First-principles data

stannite Cu2CdSiTe4 (space group I-42m) was studied in r2SCAN's bands and phonons, by Fröhlich's formula, where its Fröhlich parameter max(αe, αh) with r²SCAN phonons equals 0.2.